{"compound": "MoPt2Zn", "space_group": "P4/mmm", "method": "r²SCAN", "molybdenum 4d density of states at the Fermi energy per eV per molybdenum atom": 0.88, "platinum 5d density of states at the Fermi energy per eV per platinum atom": 0.37, "zinc 3d density of states at the Fermi energy per eV per zinc atom": 0.009}
{"compound": "Ca2ScZrSb4", "space_group": "P2/m", "method": "r2SCAN+rVV10", "calcium 3d density of states at the Fermi energy per eV per calcium atom": 0.13, "scandium 3d density of states at the Fermi energy per eV per scandium atom": 0.18, "zirconium 4d density of states at the Fermi energy per eV per zirconium atom": 0.23, "antimony 5s density of states at the Fermi energy per eV per antimony atom": 0.004, "antimony 5p density of states at the Fermi energy per eV per antimony atom": 0.35}
{"compound": "Sc2Mn4Fe3C3", "space_group": "C2/c", "method": "r²SCAN", "scandium 3d density of states at the Fermi energy per eV per scandium atom": 0.34, "manganese 3d density of states at the Fermi energy per eV per manganese atom": 0.51, "iron 3d density of states at the Fermi energy per eV per iron atom": 0.59, "carbon 2p density of states at the Fermi energy per eV per carbon atom": 0.16}
{"compound": "ZrTe", "space_group": "P4/nmm", "method": "r2SCAN+rVV10", "zirconium 4d density of states at the Fermi energy per eV per zirconium atom": 0.65, "tellurium 5s density of states at the Fermi energy per eV per tellurium atom": 0.005, "tellurium 5p density of states at the Fermi energy per eV per tellurium atom": 0.053}
{"compound": "Ca2Zn3AlGe4", "space_group": "P-4m2", "method": "r²SCAN", "calcium 3d density of states at the Fermi energy per eV per calcium atom": 0.12, "zinc 3d density of states at the Fermi energy per eV per zinc atom": 0.007, "aluminum 3p density of states at the Fermi energy per eV per aluminum atom": 0.13, "germanium 4s density of states at the Fermi energy per eV per germanium atom": 0.044, "germanium 4p density of states at the Fermi energy per eV per germanium atom": 0.16}
{"compound": "Ag2CuGeS4", "space_group": "Pmn21", "method": "r²SCAN", "silver 4d density of states at the Fermi energy per eV per silver atom": 0.40, "copper 3d density of states at the Fermi energy per eV per copper atom": 1.04, "germanium 4s density of states at the Fermi energy per eV per germanium atom": 0.003, "germanium 4p density of states at the Fermi energy per eV per germanium atom": 0.045, "sulfur 3p density of states at the Fermi energy per eV per sulfur atom": 0.80}
{"compound": "BaNi2Bi2", "space_group": "I4/mmm", "method": "r²SCAN", "barium 5d density of states at the Fermi energy per eV per barium atom": 0.49, "nickel 3d density of states at the Fermi energy per eV per nickel atom": 0.66, "bismuth 6s density of states at the Fermi energy per eV per bismuth atom": 0.025, "bismuth 6p density of states at the Fermi energy per eV per bismuth atom": 0.38}
{"compound": "Cs3Ce3MnS8", "space_group": "R-3m", "method": "r2SCAN+rVV10", "cerium 5d density of states at the Fermi energy per eV per cerium atom": 0.008, "cerium 4f density of states at the Fermi energy per eV per cerium atom": 4.57, "manganese 3d density of states at the Fermi energy per eV per manganese atom": 0.021, "sulfur 3p density of states at the Fermi energy per eV per sulfur atom": 0.010}
{"compound": "Mg5In6Bi", "space_group": "Immm", "method": "r²SCAN", "indium 5s density of states at the Fermi energy per eV per indium atom": 0.12, "indium 5p density of states at the Fermi energy per eV per indium atom": 0.42, "bismuth 6s density of states at the Fermi energy per eV per bismuth atom": 0.043, "bismuth 6p density of states at the Fermi energy per eV per bismuth atom": 0.62}
{"compound": "Ag5PTe2Se4", "space_group": "Amm2", "method": "r2SCAN+rVV10", "silver 4d density of states at the Fermi energy per eV per silver atom": 0.057, "phosphorus 3p density of states at the Fermi energy per eV per phosphorus atom": 0.020, "tellurium 5s density of states at the Fermi energy per eV per tellurium atom": 0.025, "tellurium 5p density of states at the Fermi energy per eV per tellurium atom": 0.58, "selenium 4p density of states at the Fermi energy per eV per selenium atom": 0.079}
{"compound": "PdTe2", "space_group": "Cmc21", "method": "r2SCAN+rVV10", "palladium 4d density of states at the Fermi energy per eV per palladium atom": 0.30, "tellurium 5s density of states at the Fermi energy per eV per tellurium atom": 0.027, "tellurium 5p density of states at the Fermi energy per eV per tellurium atom": 0.47}
{"compound": "ZrRuSb", "space_group": "F-43m", "method": "r²SCAN", "zirconium 4d density of states at the Fermi energy per eV per zirconium atom": 1.68, "ruthenium 4d density of states at the Fermi energy per eV per ruthenium atom": 1.26, "antimony 5s density of states at the Fermi energy per eV per antimony atom": 0.022, "antimony 5p density of states at the Fermi energy per eV per antimony atom": 0.77}